Calculated properties

- (010) InGa3N4 surface in Pmn2_1: DFT-r2SCAN valence band maximum below the vacuum level 5.42 eV
- ScMgNiGa2Al10 in P4mm, (001) surface, no spin: DFT-r2SCAN surface energy 0.69 J/m²
- Mg3Cd5Se16 in R-3, temperature: 600, bands: hse06, carriers: holes, doping: 19: r2SCAN's bands fitted to HSE06's (with spin-orbit coupling) bandgap of the input band structure (HSE06 with SOC) 1.83 eV
- (311) Ta4ZnGaC surface in F-43m: DFT-r2SCAN surface energy 2.66 J/m²
- (10-1) Ge3P5 surface in C2/m: DFT-r2SCAN surface energy 0.30 J/m²
- Zn2SnGeN4 in Pc: r2SCANh high-frequency dielectric constant 5.74, wavenumber of the lowest optical phonon at the Γ point 111 cm^-1, ω_max(Γ) with LO–TO splitting 785 cm^-1
- YCoC in P4_2/mmc: r2SCAN, at 300 K with vibrations equilibrium volume at 300 K (r2SCAN + phonons) 15.40 A^3/atom
- CuAuGaAlTe4 in I-4: DFT-HSE06 volume per atom 28.8 A^3/atom
- ZnBPO in R3m: DFT-HSE06 Nv*K* (electrons, HSE06) 1.1, HSE06 conduction-band effective mass in the light-mass direction 0.18 m₀, maximum eigenvalue of the electron effective mass tensor at the HSE06 level 0.43 m₀, assured electron Fermi-surface complexity factor Nv*K* at the HSE06 level 1.1, assured conduction-band density of states effective mass at the HSE06 level 0.32 m₀, min[E_CB2(k) − E_CB1(k)] for k near the CBM (HSE06, up to 5 eV) 4.47 eV
- Ca3Mg2O2N2 in R-3m, temperature: 300, grain: 20: Boltzmann equation in r2SCAN BTE-calculated mean phonon thermal conductivity κph at 300 K using the r²SCAN functional 11.79 W m-1 K-1, lowest directional κL at 300 K (r2SCAN, phonon BTE) 9.69 W m-1 K-1, anisotropy factor κ_lat(max)/κ_lat(min) at T = 300 K from the BTE with the r2SCAN meta-GGA 1.33, mean fractional phonon linewidth at T = 300 K from r²SCAN Boltzmann transport calculations 1.68 %, off-diagonal fraction κOD/κL at 300 K (BTE, r2SCAN) 5.37 %, mean phonon thermal conductivity κph at 300 K and 20 nm grain size calculated with the r2SCAN functional 6 W m-1 K-1
- Pb2BiMgTiNbO9 in P3c1: DFT-HSE06 formation energy -2.14 eV/atom
- Ge7Si in P-43m: DFT-r2SCAN formation energy 0.00 eV/atom